Compound, Space group, Case, Method, Remark, Result
otherwise H-covered Ge(110), -, "reaction BCl3(g) → BCl2* + Cl* (dissociative adsorption) at two bonded surface atoms (bare Ge and bare Ge), 1.36 nm² cell", r²SCAN+rVV10, this method missed its lab check on barriers; a barrierless path may exist, activation barrier (from the adsorbed state) 0.07 eV; transition-state energy (relative to the separated reactants) -0.28 eV; reverse barrier 1.19 eV; overall barrier (largest rise from any state to a later one) 0.07 eV
ferroelectric orthorhombic HfO₂, -, "pair made of a Ti substitutional on Hf and a Si substitutional on Hf, charge -3, spin 3/2, about C1 symmetry, nucleus: O with 1 Si at 1.70 Å and 2 Hf at 2.09 to 2.23 Å, 3.18 Å from the atom with the most spin", DD-PBE0 on HSE06 geometries, "a state with opposed spins is lower; the ground state is unsure; the electron may be partly the host's own; the sign means little, as η is near 1", quadrupole coupling eQVzz/h of ¹⁷O 3.59 MHz
bixbyite In₂O₃, -, "pair made of a missing O atom and a Sn substitutional on In, on the In site with 6 O neighbours at a mean 2.19 Å, net spin 1 μB at charge +2 and 0 μB at charge +1", DD-r²SCAN, one charge is never the lowest (negative U); the pair isn't bound at some charges; the host also self-traps holes; such values missed their lab check, vertical emission energy if radiative (hole capture at charge +1) 1.66 eV
wurtzite AlN, P63mc, "Ca on Al's site next to Ge on Al's site, charge -1, spin 1/2, about C1 symmetry, nucleus: Al with 4 N at 1.81 to 1.92 Å, 3.28 Å from the atom with the most spin", r²SCAN on HSE06 geometries, this charge is never the stable one, quadrupole coupling eQVzz/h of ²⁷Al -4.74 MHz; net spin on the atom (in its Voronoi cell) 0.011 electrons
(110) facet of CuCl, -, "reaction Cu(OiPr)* → Cu vacancy + Cu(OiPr)(g) at a top Cu atom (originally bonded to 3 Cl), 1.60 nm² cell", ωB97M-V//r²SCAN+rVV10, "not checked against measurements; the whole slab distorted, so it may not be the real surface", desorption energy of the etch product 3.36 eV
extra Y atom in fluorosilicate glass (SiOF) with 7% F, -, "charge +3, Fermi level at mid-gap, mean over cells' lowest sites", PBEsol on r²SCAN geometries, not checked against measurements; the glass is a bond-switching model, solution energy (against bulk Y) 1.09 eV; solution energy (against a free Y atom) -3.53 eV
(110)-oriented silicon in which every top surface atom carries one H atom, -, "etch step (*Si)(*SiH)2SiH → the surface without it + SiH2(g) (SiH2 leaving, with its neighbour's H), 1.25 nm² cell", RPBE//r²SCAN+rVV10, r2SCAN+rVV10 missed its lab check on barriers; a spin crossing wasn't calculated; for the first to leave a perfect terrace; the products lie above the transition state; the saddle covers only part of the step, "overall barrier (largest rise from any state to a later one, desorption included) 4.64 eV"
gas-phase dissociation FeCpMe(CO)2 → FeCpMe(CO) + CO, -, -, r²SCAN-D4//ωB97X-D3(BJ), not checked against measurements, bond dissociation energy at 0 K 1.84 eV
"bare, unpassivated (110) GaAs", -, "N atom (bonded to 2 H and N) of intact adsorbed N2H4, coverage 0.74 per nm²", r²SCAN ΔSCF on r²SCAN+rVV10 geometries, not checked against measurements, core-level N 1s binding-energy shift (relative to N bonded to 2 H and N in gaseous N2H4) -0.52 eV; initial-state part of the N 1s shift (relative to N bonded to 2 H and N in gaseous N2H4) 1.60 eV; final-state (screening) part of the N 1s shift (relative to N bonded to 2 H and N in gaseous N2H4) -2.12 eV
hydroxylated wurtzite ZnO(0001) (5.6 bridging OH/nm²), -, "surface Zn atom (bonded to 4 O; 1.3 Å below the adsorbate-free surface's top heavy atom) beside the adsorbed product of the step O-H* + Sn(OMe)4 → O-Sn(OMe)3* + MeOH, coverage 0.92 per nm²", r²SCAN ΔSCF on r²SCAN+rVV10 geometries, "its lab check passed, but had no case like this; the slab has an unscreened polarization field; the product may have lower forms", final-state (screening) part of the Zn 2p3/2 shift (relative to the substrate's own line) 0.17 eV
4H-CSi, -, "pair made of a missing C atom and a Mg substitutional on Si, 4H polytype, charge -2, Cs symmetry, local vibrational mode: the 3rd highest of 3, mostly of atoms other than the defect's Mg, in a phonon gap", PBEsol at r²SCAN's lattice, "its lab check passed, but had no case like this", harmonic wavenumber 665 cm-1
amorphous Ga-Zn oxide (Ga:Zn = 1:1), -, "Zn atom (bonded to 4 O; 2.59 Å from the defect) at an O vacancy holding two H (charge +2; as one H on metal and a hydroxyl; the missing O was bonded to 2 Ga and 1 Zn; nearest metals Zn at 1.7 Å, Ga at 1.8 Å, Ga at 3.0 Å, Ga at 3.1 Å and Ga at 3.6 Å)", LAK on r²SCAN geometries, such values missed their lab check; a learned potential made the glass; includes a lasting rearrangement of the glass, quadrupole coupling C_Q of ⁶⁷Zn -14.3 MHz
ferroelectric LiO₃Ta, R3c, Fe substitutional on Ta, DFT-r2SCAN, -, unpaired electrons (charge +5) 2; unpaired electrons (charge +4) 3; unpaired electrons (charge +2) 5; unpaired electrons (charge +1) 4; unpaired electrons (charge 0) 3; unpaired electrons (charge -2) 5
amorphous InGaZnO_x (In/Ga/Zn molar ratio 1/1/2), -, "O atom (bonded to 1 In and 2 Ga; 3.12 Å from the defect) at an O vacancy with one H 3.7 Å away (charge -1; as H on metal; the missing O was bonded to 2 Ga and 1 Zn; the metals nearest to the vacant site are Zn at 1.4 Å, In at 1.9 Å, Zn at 2.3 Å, Ga at 3.0 Å and Zn at 3.3 Å)", HSE06 on r²SCAN geometries, "such values missed their lab check; a learned potential made the glass; metals trap two of the electrons, and in HSE06 such forms are almost never as stable as charge +1", quadrupole coupling C_Q of ¹⁷O 5.21 MHz
amorphous In-Zn mixed oxide with a molar In-to-Zn ratio of 1:3, -, "O atom (bonded to 1 In and 2 Zn; 3.21 Å from the defect) at interstitial H (charge +1; as a hydroxyl; nearest metals Zn at 2.3 Å, Zn at 2.4 Å, In at 2.6 Å, In at 2.8 Å and In at 2.9 Å)", DFT-r2SCAN, "not checked against measurements; a learned potential made the glass; without the cell's charged background, about 0.2 eV higher per unit of positive charge; with the core hole its sign may differ", initial-state O 1s binding-energy shift (relative to its element's mean in the defect-free film) -0.04 eV; initial-state O 1s binding-energy shift (relative to the same atom without the defect) 0.24 eV
amorphous InGaZnO_x (In/Ga/Zn molar ratio 2/1/1), -, "Ga atom (bonded to 4 O; to 5 O without the defect; 2.17 Å from the defect) at an O vacancy (charge 0; the missing O was bonded to 2 In, 1 Ga and 1 Zn; nearest metals Ga at 2.2 Å, Zn at 2.2 Å, In at 2.3 Å, In at 2.6 Å and In at 3.0 Å)", DFT-r2SCAN, such values missed their lab check; a learned potential made the glass; includes a lasting rearrangement of the glass, quadrupole coupling C_Q of ⁷¹Ga 14.5 MHz; field-gradient asymmetry η 0.69